| formula | space group | system | functional | remark | result |
|---|---|---|---|---|---|
| HfSiO4 | I41/amd | interstitial Mo | HSE06 hybrid DFT | a lower state may be missing; this method missed its lab check | maximum stable charge state, q_max 6 e; lowest stable charge state -4 e |
| wurtzite BeO | P63mc | interstitial Si | DD-RSH-CAM | a lower state may be missing; this method missed its lab check | maximum stable charge state, q_max 4 e; lowest stable charge state -4 e |
| ordered In0.75Al0.25As | P-43m | Mg_i center, an ordered alloy | DD-RSH-CAM | a further charge may be stable; a lower state may be missing; this method missed its lab check | maximum stable charge state, q_max 2 e; lowest stable charge state 0.00 e |
| monoclinic HfO2 | - | Se_O center, on the 4e site with 3 Hf + 1 O neighbours at a mean 2.19 Å | DD-RSH-CAM | a further charge may be stable | maximum stable charge state, q_max 6 e; lowest stable charge state -2 e |
| HfZrO4 | Cmmm | F on O's site, on the 4g site with 1 Hf + 2 Zr neighbours at a mean 2.10 Å | DD-RSH-CAM | a lower state may be missing; a further charge may be stable; this method missed its lab check | maximum stable charge state, q_max 1 e |
| wurtzite InN | P63mc | interstitial Ta | r2SCAN with HSE06 band edges | a lower state may be missing; a further charge may be stable; this method missed its lab check | maximum stable charge state, q_max 5 e; lowest stable charge state 0.00 e |
| zincblende InP | - | Pt_In center | r2SCAN+rVV10 with HSE06 band edges | a further charge may be stable | maximum stable charge state, q_max 1 e |
| B3 AlP | - | Na_i center | DD-RSH-CAM | a lower state may be missing; this method missed its lab check | maximum stable charge state, q_max 1 e; lowest stable charge state 0.00 e |